Calculated properties

a Ge1 Hf1 V1(100) slab (space group P4/nmm) (3.7 Å film) was studied in HSE06, where its near-Fermi-level density of states (DOS, window half-width ≈ 0.2 eV) equals 0.564 states/eV per atom. Within rVV10, a two-dimensional structure of Nb2 S5 Se1 W1 (space group Cm) (2 layers) is found to have a near-Fermi-level density of states (DOS, window half-width ≈ 0.2 eV) of 0.685 states/eV per atom. Within PBEsol, a Bi1 Pt2 Sn1(100) slab (space group Pmmn) (8.4 Å film) (remark: doubtful) is found to have a near-Fermi-level density of states (DOS, window half-width ≈ 0.2 eV) of 0.577 states/eV per atom. a Mo1 Si1 Ta1(010) slab (space group Ima2) (6.0 Å film) was studied in vdW-DF-cx, where its near-Fermi-level density of states (DOS, window half-width ≈ 0.2 eV) equals 0.763 states/eV per atom. Al4 Pd1 Si1 (space group R-3m) was studied in r2SCAN-L, where its near-Fermi-level density of states (DOS, window half-width ≈ 0.2 eV) equals 0.313 states/eV per atom. The (10-10) surface of VIrGa (space group P-62m) (6.2 Å film) was studied in r2SCAN (remark: doubtful: the cells may be in different spin or electronic states, so their differences needn't come from the stated change), where its near-Fermi-level density of states (DOS, window half-width ≈ 0.2 eV) equals 0.616 states/eV per atom. Within r2SCAN+D3(BJ), a two-dimensional structure of Se8 Sn1 Ta1 Zr2 (space group Pm) (1 layer) is found to have a near-Fermi-level density of states (DOS, window half-width ≈ 0.2 eV) of 0.250 states/eV per atom. a Mg1 Rh2 Si1(110) slab (space group Fm-3m) (10.5 Å film) was studied in LDA (VWN) (remark: doubtful), where its near-Fermi-level density of states (DOS, window half-width ≈ 0.2 eV) equals 0.370 states/eV per atom.